First-principles data

compound	space group	functional	remark	excess enthalpy over a mechanical mixture of Cmcm BaIrO2 and Cmcm BaIrS2 [meV/atom]
monoclinic Ba2Ir2SO3	Pm	PBEsol	doubtful: the cell and its end members may not have kept one structure	71.53